First-principles data

Be$_{2}$PN$_{3}$ (space group Cmc2$_{1}$, no. 36) | DFT (PBE) | shear modulus 180 GPa | Young's modulus 423 GPa